First-principles data

(Ca10Y2)(Al3Sc3Mg2)(Si12)O48:Ce garnet was studied in PBEsol, where its lattice constant of the host equals 12.039 Å. Within VASP (LDA), {Ca11Y1}[Al4Sc3Mg1](Si9Ge3)O48:Ce is found to have a lattice constant of the host of 11.963 Å, an emission energy of 2.551 eV and a vibrational width at 300 K of 210 meV. (Ca11Y1)(Al8)(Si11Al1)O48:Ce garnet was studied in PBEsol, where its lattice constant of the host equals 11.860 Å.